Task: estimate the DFT-r2SCAN result for Fe on Ga's site next to interstitial N in wurtzite GaN in P63mc (net spin 4 μB at charge +2 and 3 μB at charge +1) (remark: the spin is unsure; may be a broken-symmetry spin state; one charge would lose its carrier to a band; from an extrapolated curve; such barriers missed their lab check, and real ones can be far lower).
Answer: classical capture barrier from the configuration-coordinate curves (electron capture at charge +2) 0.71 eV, Marcus capture barrier (electron capture at charge +2) 1.26 eV and Marcus capture barrier (hole capture at charge +1) 0.32 eV

Task: estimate the DFT-r2SCAN result for Ge on Si's site next to interstitial C in diamond cubic Si in Fd-3m (net spin 1 μB at charge +1 and 0 μB at charge 0) (remark: from an extrapolated curve; such barriers missed their lab check, and real ones can be far lower).
Answer: classical capture barrier from the configuration-coordinate curves (hole capture at charge 0) 0.01 eV

Q: What does HISS give for a lithium–titanium defect pair (Li$_\text{i}$–Ti$_\text{Hf}$) in monoclinic HfO$_2$ (net spin 1 μB at charge 0 and 2 μB at charge -1) (remark: from an extrapolated curve; such barriers missed their lab check, and real ones can be far lower)?
A: The classical capture barrier from the configuration-coordinate curves (electron capture at charge 0) is 0.00 eV.